Computed values

| Compound | Space group | Theory | Bulk elastic modulus [GPa] |
|---|---|---|---|
| AlW5Ta6 | Immm | EAM (force field) | 201 |